Simulation summary

Crystal; Symmetry; System; Method; Remark; Result; lab value
Ir2 La2 Zn1; Immm, orthorhombic; -; r2SCAN meta-GGA; -; "electronic DOS in a window of about ±0.2 eV centered on the Fermi energy 0.629 states/eV per atom; intraband plasma frequency ω_p (isotropic average) 4.315 eV; direction-averaged resistivity scaling figure of merit (ρ_0λ) 13.93 10⁻¹⁶ Ω m²"; -
ordered Zr2Se0.5S0.5; P-6m2, hexagonal; -; DFT-LDA; doubtful: the average over energy may be far from the value at the Fermi level itself, and can even change the other way; electronic DOS in a window of about ±0.2 eV centered on the Fermi energy 0.552 states/eV per atom; -
P1 Pb1 Sr1; P4/nmm, tetragonal; -; PBEsol+D3(BJ); -; electronic DOS in a window of about ±0.2 eV centered on the Fermi energy 0.269 states/eV per atom; -
Ag3 Ba1 Ga1; I4mm, tetragonal; -; MS1; -; electronic DOS in a window of about ±0.2 eV centered on the Fermi energy 0.499 states/eV per atom; -
TaRhNi2; P4/mmm; -; HSE06 hybrid DFT; -; "electronic DOS in a window of about ±0.2 eV centered on the Fermi energy 0.172 states/eV per atom; Fermi-surface average of v_F 4.435 10⁵ m/s"; -
S1 Zr2; P6_3/mmc, hexagonal; -; HSE12; -; electronic DOS in a window of about ±0.2 eV centered on the Fermi energy 0.283 states/eV per atom; -
C1 Ge2 Pb2 Ta1; I-4m2, tetragonal; -; DFT-LDA; -; electronic DOS in a window of about ±0.2 eV centered on the Fermi energy 0.509 states/eV per atom; -
IrPt; R-3m; -; HSE06 hybrid DFT; -; "electronic DOS in a window of about ±0.2 eV centered on the Fermi energy 0.900 states/eV per atom; Fermi-surface average of v_F 5.723 10⁵ m/s"; -
D03 Fe3Al; -; +3.6% biaxial strain in the (111) plane, other dimensions held; LAK; -; "electronic DOS in a window of about ±0.2 eV centered on the Fermi energy 0.724 states/eV per atom; Fermi-surface average of v_F 3.495 10⁵ m/s; DOS spin polarization near E_F -59.29 %; largest single-site spin moment (m_max) 2.987 μB; energy relative to the unstrained structure 29.99 meV per atom; mean in-plane stress σ_∥ (positive = tensile) 9.894 GPa"; unstrained Fe3Al (D03, Fm-3m): ordered moment = 1.46 μB (for Fe, 298 K, A site, neutron diffraction)
F6 Li1 Te1; Fm-3m, cubic; on the lattice of AgTeF6; HSEsol; -; electronic DOS in a window of about ±0.2 eV centered on the Fermi energy 0.483 states/eV per atom; -
Ir1 Ni1 Pt1 Si3; R3m, rhombohedral; -; r2SCAN+rVV10; -; electronic DOS in a window of about ±0.2 eV centered on the Fermi energy 0.476 states/eV per atom; -
Al1 Co4 Ti3; Im-3m, cubic; on the lattice of Co4Ti3Fe; r2SCAN meta-GGA; -; "electronic DOS in a window of about ±0.2 eV centered on the Fermi energy 0.454 states/eV per atom; DOS spin polarization near E_F 82.18 %; largest single-site spin moment (m_max) 1.173 μB"; -